CsRb2TaO8 (I-42m, #121) by r²SCAN => harmonic mean of the directional hole effective masses 4.964 m0, isotropic shear modulus μ (Hill approximation) 14.21 GPa, Hill-averaged Young's modulus 37.30 GPa, elastic constant C11 72.39 GPa, elastic constant C12 30.55 GPa, elastic constant C13 13.89 GPa